Calculated properties

compound & space group & system & theory & result \\
\hline
Co5 Cu1 Ru1 & P$\bar{6}$m2 & under +1.2% shear between [0001] and [1$\bar{1}$00] & DFT-PBE & density of states within about 0.4 eV of the Fermi level 1.073 states/eV per atom; spin polarisation near the Fermi level -37.54 %; largest spin moment on one atom 1.659 μB; energy relative to the unstrained cell 0.391 meV/atom; shear stress 0.909 GPa \\
ordered ZnS$_{0.6}$Se$_{0.4}$ & R3m & ε_[1$\bar{1}$00] = +1.2%, uniaxial & PBE+D3 & calculated smallest direct gap 1.929 eV \\